DFT results

Within r2SCAN+rVV10, an isolated Al adatom at an Ge-alloyed A-type step edge on Al(111) (Ge in alternate edge sites) (remark: the adatom is metastable, as it's lower once it enters or rearranges the surface; the added element's arrangement is assumed) is found to have a d(Al)_min at the bottom of the step of 2.67 Å and a Hirshfeld local magnetic moment magnitude at the bottom of the step of 0.00 Bohr magnetons.